Calculated properties

Sn3Rh4Mg in I4/mmm, tetragonal by DFT (r2SCAN) -> states at the Fermi level 0.44 per eV per atom
MnNiSe3 in R-3, rhombohedral by DFT (r2SCAN) -> site moments (Se) -0.13 μB
MnCuSrS3 in P2_1/m, monoclinic by DFT (r2SCAN) -> mean Bader charge (Sr) 1.54 e, mean Bader charge (Cu) 0.51 e, mean Bader charge (Mn) 1.32 e, mean Bader charge (S) -1.12 e
TlSbH2F8 in C2/m, monoclinic by hybrid DFT (HSE06) -> calculated band gap 5.54 eV